- AgNiIn [I4mm, tetragonal], (100)-oriented surface, film thickness 6.3 Å: r²SCAN surface energy 1.07 J m⁻²
- GeBi2I2 [R-3m]: PBE+D3(BJ) E<sub>f</sub> -0.32 eV per atom
- Mg<sub>5</sub>Au [R32, rhombohedral], neutral antisite gold on the magnesium sublattice (Au<sub>Mg</sub>) (next to 3 Au and 9 Mg), simulation box of 24 atoms: r²SCAN mean density of states in a window of roughly ±0.4 eV centred on E<sub>F</sub> 0.322 states/eV per atom
- rock-salt InN, (001)-oriented surface, film thickness 18.6 Å: GGA-PBE (remark: doubtful: it includes the strain energy of another functional's geometry) surface energy 0.67 J m⁻²
- Mg<sub>3</sub>SSe<sub>2</sub> [P-3m1, trigonal], aluminum-for-magnesium substitution (Al<sub>Mg</sub>) (next to 6 Se), dopant: Al, 16.7%: WC calculated HOMO-LUMO gap 0.000 eV
- Li<sub>2</sub>AgP [P6<sub>3</sub>/mmc, hexagonal], (0001)-oriented surface, film thickness 11.5 Å: PW91 mean density of states in a window of roughly ±0.2 eV centred on E<sub>F</sub> 0.069 states/eV per atom
- ferroelectric LiNbO3 [R3c]: HSE calculated energy gap 4.87 eV [experimental value: band gap 4.0 eV (trigonal)]
- GaB2As3 [Cm], neutral B vacancy, 30-atom cell, from the pure elements: r²SCAN E<sub>f</sub> 2.01 eV
- PdAu [R-3m], (11-20) surface, 7.2 Å film: GGA-PBE work function 4.91 eV
- BiSb<sub>5</sub>Te<sub>9</sub> [Cm, monoclinic], two-dimensional crystal, 1 ML: LDA ionization potential 5.05 eV
- InP [P4/nmm, tetragonal]: PBE+D3(BJ) (remark: doubtful) N(E<sub>F</sub>) 0.240 states/eV per atom
- Ca<sub>2</sub>NF [R-3m, rhombohedral], (11-20)-oriented surface, film thickness 5.3 Å: PBE+D3 (remark: doubtful: it includes the strain energy of another functional's geometry) surface energy 1.50 J m⁻²
- TiNb<sub>3</sub>Ru<sub>6</sub>Al<sub>2</sub> [P-3m1, trigonal]: r²SCAN (remark: doubtful: it includes the strain energy of another functional's geometry) E<sub>f</sub> -0.69 eV per atom
- ordered CdSe<sub>0.5</sub>Te<sub>0.5</sub> [P4/nmm, tetragonal], (100)-oriented surface, film thickness 4.2 Å: r²SCAN ionization potential 4.96 eV
- Te [Pm-3m, cubic], (111)-oriented surface, film thickness 10.9 Å: GGA-PBEsol (remark: doubtful) work function 5.32 eV [experimental value: Te (amorphous): work function 4.95 eV]
- TiGeN2O [Cm]: MACE-MPA-0 (machine-learned potential) E<sub>f</sub> -1.24 eV per atom
- L12 TaCo3 [Pm-3m], Sc substituting for Ta, 1 in 8: PET-OMAD-S (machine-learned potential) substitution energy E<sub>sub</sub> 0.70 eV
- ZnSiN2 [P3m1]: PET-OMAD-S (machine-learned potential) modulus of rigidity (Hill average) 97.45 GPa, isotropic Young's modulus in the Voigt–Reuss–Hill (VRH) scheme 248.1 GPa, C11 326.5 GPa, C12 123.6 GPa, C13 86.72 GPa, C33 393.0 GPa
- Li2CdSnGe2 [R3m], (11-20) surface, 8.9 Å film: GGA-PBE mean density of states in a window of roughly ±0.2 eV centred on E<sub>F</sub> 0.211 states/eV per atom
- C15 ZrZn2 [Fd-3m], neutral Zn-on-Zr antisite, 24-atom cell, Zr-rich: GGA-PBEsol E<sub>f</sub> 1.10 eV
- ordered W<sub>0.5</sub>Mo<sub>0.5</sub>Te<sub>2</sub> [Pmmn, orthorhombic], two-dimensional crystal, 1 ML: GGA-PBE (remark: doubtful: it includes the strain energy of another functional's geometry) E<sub>f</sub> -0.17 eV per atom
- Pb<sub>3</sub>GeSi<sub>3</sub>C<sub>5</sub> [P3m1, trigonal], antimony-for-lead substitution (Sb<sub>Pb</sub>) (site 1 of 3), substitution level 1/9: vdW-DF-C09 (remark: doubtful: it includes the strain energy of another functional's geometry) substitution energy E<sub>sub</sub> -0.30 eV
- Ti<sub>4</sub>MoN<sub>5</sub> [C2/m, monoclinic], (100)-oriented surface, film thickness 12.9 Å: GGA-PBEsol work function 4.08 eV
- Al2SeS [Pmn21], (100) surface, 11.2 Å film: r²SCAN electron affinity (EA) 4.01 eV